DFT results

Crystal & System & Functional & Remark & Result \\
\hline
bare TiN(100) & reaction [C4H10N]* + Ru(tmm)(CO)3 → [C4H10N]Ru(tmm)(CO)2* + CO (Ru(tmm)(CO)3 = tricarbonyl(trimethylenemethane)ruthenium) at a full inhibitor layer of butylamine (bound by BuNH2 → C4H10N* + ½ H2; 5.6 per nm²), 1.78 nm² cell & optB88-vdW//r2SCAN+rVV10 & not checked against measurements; from a constrained structure, not a true saddle; its electronic state is in doubt & energy barrier with respect to the adsorbed state 3.91 eV \\
hydroxylated m-ZrO2(-111) surface (4.5 bridging OH/nm²) & reaction C4H12NSi* + H2 → C4H13NSi + H* at a full inhibitor layer of bis(dimethylamino)dimethylsilane (bound by SiMe2(NMe2)2 + H* → SiC4H12N* + C2H7N; 2.3 per nm²), 1.33 nm² periodic slab model & HSE06-D3(BJ)//r2SCAN+rVV10 & r2SCAN+rVV10 missed its lab check on layers' densities and losses; a higher saddle may lie on the way & energy barrier with respect to the adsorbed state 1.78 eV; transition-state energy relative to the separated reactants 1.64 eV \\
amorphous InGaZnO4 with 6.9 OH/nm² & reaction O-H* + O-Si(SiCl3)Cl2* → (O)2Si(SiCl3)Cl* + HCl (later ligand exchange; following O-H* + Si2Cl6 → O-Si(SiCl3)Cl2* + HCl; the grafted Si is bonded to one O of the surface; SiCl3 = trichlorosilyl), 1.16 nm² simulation cell & r2SCAN+rVV10 & this method missed its lab check on barriers; may be largely strain; one patch of a glass that a learned potential made & Ea 0.34 eV; barrier for the back reaction of the adsorbed products 0.56 eV; overall energy barrier including desorption (largest rise from any state to a later one) 0.47 eV \\
alpha-cristobalite SiO2 (101) surface, single silanol coverage 4.9 /nm² & reaction O-AlMe2* + O3 → O-AlMe(CH2-OOOH)* (oxidant's insertion; following O-H* + AlMe3 → O-AlMe2* + CH4; the grafted Al is bonded to one O and one OH of the surface), 1.63 nm² simulation cell & rev-vdW-DF2//r2SCAN+rVV10 & not checked against measurements; a lower path may exist; one determinant describes ozone poorly & activation energy with respect to the adsorbed reactant 0.78 eV; transition-state energy relative to the separated reactants 0.35 eV; reverse reaction barrier 2.03 eV \\
Si(111), with one H on each top Si atom & etch step (*Si)Si(OH)3 + H2O(g) + NH3(g) → *SiH + NH3(g) + Si(OH)4(g) (H2O breaking the last Si-Si back bond, with NH3 as the proton's relay; once the site has reacted with 2 H2O), 1.15 nm² cell & HSE06-D3(BJ)//r2SCAN+rVV10 with a ωB97M-V cluster correction & r2SCAN+rVV10 missed its lab check on barriers; a higher saddle may lie on the way & reaction barrier measured from the adsorbed initial state 0.86 eV; transition-state energy relative to the separated reactants -0.10 eV \\
amorphous HfO2 with 6.7 OH per nm² & reaction [C5H7O2]* + Hf(NEtMe)4 → NEtMe* + [C5H7O2]Hf(NEtMe)3* (Hf(NEtMe)4 = tetrakis(ethylmethylamido)hafnium) at a full inhibitor layer of acetylacetone (enol) (bound by Hacac + OH* → C5H7O2* + H2O; 3.3 per nm²), 1.19 nm² cell & r2SCAN+rVV10 & not checked against measurements; a higher saddle may lie on the way; an unconfirmed saddle; crowded by its periodic images; one patch of a glass that a learned potential made & energy barrier with respect to the adsorbed state 2.41 eV \\
unpassivated Ge(100) p(2×2) surface with buckled dimers & reaction HfCl3* → HfCl2* + Cl* (further dissociation; following HfCl4 → HfCl3* + Cl*; the grafted Hf is bonded to two Ge of the surface), 1.28 nm² simulation cell & rev-vdW-DF2//r2SCAN+rVV10 & not checked against measurements & Ea 1.51 eV \\
Cl-terminated Si0.5Ge0.5(001)-(2×1) at the in-plane lattice parameter of Si (−2.0% strain) & reaction H(g) + Cl* → HCl(g) (abstraction by a radical) at a surface Si atom, 2.36 nm² simulation cell & HSE06-D3(BJ)//r2SCAN+rVV10 with a CCSD(T) cluster correction & r2SCAN+rVV10 missed its lab check on barriers; one random arrangement of the alloy & activation energy with respect to the adsorbed reactant 0.51 eV; transition-state energy relative to the separated reactants 0.50 eV; barrier for the back reaction of the adsorbed products 1.11 eV; overall energy barrier including desorption (largest rise from any state to a later one) 0.51 eV \\
amorphous Si3N4 bearing 4.3 fluorine atoms and 4.3 NH groups per square nanometer & reaction F* + MoCl5 → Cl* + MoFCl4, 1.16 nm² periodic slab model & optB88-vdW//r2SCAN+rVV10 & r2SCAN+rVV10 missed its lab check on barriers; a lower path may exist; its edge-sharing tetrahedra may be unusually reactive; one patch of a glass that a learned potential made; the slab has a lower form & energy barrier with respect to the adsorbed state 1.38 eV; transition-state energy relative to the separated reactants 0.35 eV \\
bare Ru(0001) slab & reaction RuO4 → RuO3* + O* at a full inhibitor layer of methanesulfonic acid (bound by MeSO3H → CH3SO3* + ½ H2; 5.7 per nm²), less one molecule per cell,, 1.57 nm² periodic slab model & optB88-vdW//r2SCAN+rVV10 & not checked against measurements; from a constrained structure, not a true saddle; its electronic state is in doubt; the inhibitors move aside, over an unknown barrier & energy barrier with respect to the adsorbed state 0.81 eV \\
hydroxylated α-Al2O3(0001) with 15.3 bridging OH/nm² & reaction O-AlMe2* + H2O2 → O-AlMe(OMe)* + H2O (oxidant's insertion; following O-H* + AlMe3 → O-AlMe2* + CH4; the grafted Al is bonded to one O and one OH of the surface), 1.37 nm² simulation cell & ωB97M-V//r2SCAN+rVV10 & not checked against measurements & activation energy with respect to the adsorbed reactant 0.88 eV; transition-state energy relative to the separated reactants 0.12 eV; barrier for the back reaction of the adsorbed products 4.89 eV; overall energy barrier including desorption (largest rise from any state to a later one) 0.88 eV \\
amorphous Ta2O5 with 4.7 OH/nm² & reaction O-H* + Ru(EtCp)(NC4H4) → O-Ru(NC4H4)* + EtCpH (Ru(EtCp)(NC4H4) = (ethylcyclopentadienyl)(pyrrolyl)ruthenium), 1.27 nm² periodic slab model & optB88-vdW//r2SCAN+rVV10 & r2SCAN+rVV10 missed its lab check on barriers; one patch of a glass that a learned potential made; the slab has a lower form & energy barrier with respect to the adsorbed state 2.15 eV; transition-state energy relative to the separated reactants 0.02 eV \\
AlN(0001) slab in which three of every four top aluminum atoms carry NH2 and the fourth carries NH3 & reaction N-H* + Hf(NO3)4 → N-Hf(NO3)3* + HNO3, 1.00 nm² periodic slab model & optB88-vdW//r2SCAN+rVV10 & r2SCAN+rVV10 missed its lab check on barriers; a higher saddle may lie on the way; the adsorbed molecule has a nearly broken bond; the polar slab has an unscreened field & energy barrier with respect to the adsorbed state 1.78 eV \\
bare W(110) & reaction Et2S → C4H9S* + H* (by C-H scission; Et2S = diethyl sulfide), 1.13 nm² cell & rev-vdW-DF2//r2SCAN+rVV10 & r2SCAN+rVV10 missed its lab check on barriers & energy barrier with respect to the adsorbed state 0.64 eV; transition-state energy relative to the separated reactants -1.52 eV \\
hydroxylated anatase TiO2(001), with 4.7 terminal OH per nm² & reaction O-Ti(OiPr)3* + H2O → O-Ti(OH)(OiPr)2* + iPrOH (co-reactant's ligand exchange; following O-H* + Ti(OiPr)4 → O-Ti(OiPr)3* + iPrOH; the grafted Ti is bonded to one O and one OH of the surface), 1.28 nm² cell & rev-vdW-DF2//r2SCAN+rVV10 & r2SCAN+rVV10 missed its lab check on barriers; a higher saddle may lie on the way; a lower path may exist; other bonds change too; the saddle covers only a later part of the step & activation energy with respect to the adsorbed reactant 0.51 eV; transition-state energy relative to the separated reactants -0.06 eV; barrier for the back reaction of the adsorbed products 0.03 eV; overall energy barrier including desorption (largest rise from any state to a later one) 0.91 eV \\
otherwise H-covered 4H-SiC(000-1) with bilayer steps & reaction SiH3* + H* → SiH2* + H2(g) (elimination from an adsorbed fragment; the group's H leaves with the other site's H) at two neighbouring atoms of a step's edge (Si-SiH3 and Si-H), 2.62 nm² cell & r2SCAN+rVV10 & not checked against measurements & Ea 3.23 eV; barrier for the back reaction of the adsorbed products 1.78 eV \\
W native oxide, modeled as a-WO3 with 4.1 OH/nm² & reaction Mo(C6H6)2 → Mo(C6H6)* + C6H6, 1.46 nm² periodic slab model & r2SCAN+rVV10 & this method missed its lab check on barriers; a lower path may exist; an electron probably moves on adsorption; from a constrained structure, not a true saddle; may be too low, as electrons probably enter the slab's coarsely sampled conduction band; one patch of a glass that a learned potential made; the adsorbed molecule is an ion & energy barrier with respect to the adsorbed state 1.22 eV \\
non-crystalline Al2SiO5 & reaction Si-O + HF → Si-F + H-O of one molecule with one Si-O bond, single typical site: bond length 1.63 Å, Si under attack with 4 O neighbors, departing O with 2 Si neighbors and a bond angle of 170° & r2SCAN+rVV10 & barely checked against measurements; a learned potential made the glass; other bonds change too; probably about 0.2 eV too low, to judge by coupled cluster on molecules; the search is unsure in glasses with a metal; the highest of 2 saddles; includes the molecule's move from another atom, where it may react more easily & activation energy relative to the molecule's lowest-energy state next to the bond 1.33 eV \\
amorphous silicon oxycarbide with 9% C and no H (modelled as Si42C10O64) & reaction Si-O + HCl → Si-Cl + H-O of one molecule with one Si-O bond, at the bond with the lowest transition state found & r2SCAN+rVV10 & barely checked against measurements; the glass is a bond-switching model; probably about 0.2 eV too low, to judge by coupled cluster on molecules & activation energy relative to the molecule's lowest-energy state next to the bond 0.66 eV \\
OH-containing amorphous SiO2 (OH/Si molar ratio 1/6, cell composition Si36O75H6) & reaction Si-O + NH3 → Si-NH2 + H-O of one molecule with one Si-O bond, bond with min. ETS among those tested & r2SCAN on r2SCAN+rVV10 geometries & barely checked against measurements; the glass is a bond-switching model; probably about 0.2 eV too low, to judge by coupled cluster on molecules & activation energy relative to the molecule's lowest-energy state next to the bond 0.78 eV \\
amorphous MoO3 with an OH density of 4.1 nm⁻², as a model of native Mo oxide & reaction OH* + AcOH → OAc* + H2O (AcOH = acetic acid), 1.46 nm² periodic slab model & r2SCAN+rVV10 & this method missed its lab check on barriers; a lower path may exist; one patch of a glass that a learned potential made & energy barrier with respect to the adsorbed state 0.67 eV; transition-state energy relative to the separated reactants -0.49 eV \\
Nb(110) with 3.3 Cl per nm² on its terrace & etch step *NbCl + *Cl → NbCl2(g) (the Nb is an adatom, and takes Cl from the terrace), 1.23 nm² cell & rev-vdW-DF2//r2SCAN+rVV10 & not checked against measurements; its electronic state is in doubt; the saddle may be that of another motion & Ea 0.42 eV; ETS − E_products(ads) 0.19 eV \\
Mo(110) with 8.0 F per nm² on its terrace & etch step *MoF3 + *F → MoF4(g) (the Mo is an adatom, and takes F from the terrace), 1.12 nm² cell & RPBE//r2SCAN+rVV10 & not checked against measurements & Ea 0.29 eV; ETS − E_products(ads) 0.61 eV \\
fluorinated bixbyite In2O3(111), with 3.4 F per nm² & ligand transfer F* + Si(CH3)3(NMe2) → NMe2* + SiF(CH3)3, which hands NMe2 to a top In atom (originally bonded to 3 O and 3 F), 1.78 nm² cell & RPBE//r2SCAN+rVV10 & r2SCAN+rVV10 missed its lab check on barriers; a higher saddle may lie on the way; the barrier may be largely the molecule's release from another site & reaction barrier with respect to the adsorbed reactant 2.15 eV; transition-state energy relative to the separated reactants 2.69 eV; ETS − E_products(ads) 0.92 eV \\